Computed values

| crystal | space group | case | functional | result |
|---|---|---|---|---|
| CdZn4S5 | P3m1 | - | r2SCAN+rVV10 | shear modulus of elasticity 29 GPa; Young's modulus E 77 GPa |
| Mo1 Te6 W2 | Cm, no. 8 | - | r2SCAN+rVV10 | net magnetization 0.0 μB per atom |
| Li1 O5 Sr2 Ta1 | Ima2, no. 46 | - | BEEF-vdW | ΔE$_f$ -2.8 eV atom⁻¹ |
| CdGeO3 perovskite | Pnma | - | DFT (r2SCAN) | net magnetization 0.0 μB per atom |
| LiOH·H$_2$O | Ima2, no. 46 | - | r2SCAN+D4 | shear modulus of elasticity 17 GPa; Young's modulus E 45 GPa |
| Li1 Na1 Nb2 Te4 | P$\bar{3}$m1, no. 164 | - | r2SCAN+rVV10 | ΔE$_f$ -0.8 eV atom⁻¹ |
| Mn2Rh3Bi | P4/nmm | (100) surface | DFT (r2SCAN) | specific surface energy 1.3 J/m^2 |
| Ga1 O3 Ti1 | C2/m, no. 12 | - | DFT (r2SCAN) | shear modulus of elasticity 67 GPa; Young's modulus E 177 GPa |
| Fe12SiO4(PO4)7 | P1 | - | r2SCAN+U | B$_0$ 100 GPa |
| F16 Te1 W3 | P1, no. 1 | neutral W vacancy defect (Vac$_\text{W}$), W-rich growth conditions | r2SCAN+rVV10 | E$_f$ 2.1 eV |
| Nd12Al3Zr2N12 | P-3m1 | - | DFT (r2SCAN) | ΔE$_f$ -1.4 eV atom⁻¹ |
| Ca3 O6 W1 | R$\bar{3}$, no. 148 | - | DFT (r2SCAN) | shear modulus of elasticity 53 GPa; Young's modulus E 138 GPa |